DFT results

r2SCAN+rVV10 run on Ba₂CaPo₃ (space group P3̄m1) finished: E above hull = 19 meV/atom, cohesive energy (E_coh) = 4.10 eV atom⁻¹, mass density = 6.26 g/cm^3, formation energy per atom including spin-orbit coupling = -1.665 eV atom⁻¹
r2SCAN+U run on Ba2CaCoV2F14 (space group C2/c) finished: modulus of rigidity = 30.3 GPa, modulus of elasticity = 79.0 GPa, Poisson's ratio σ = 0.30, mass density = 4.51 g/cm^3, bulk modulus −V(∂P/∂V) = 67.0 GPa, universal anisotropy = 0.15
r2SCAN+rVV10 run on Cs₂HgF (space group C2/m) finished: color coordinate L* = 44, CIE a* = 22, b* (CIELAB color) = 10, CIELAB chroma = 24
r2SCAN run on ZrNbCo (space group Fmmm) finished: dNN(Co–Co) = 2.61 Å, shortest Nb–Co bond length = 2.64 Å, shortest Zr–Co bond length = 2.66 Å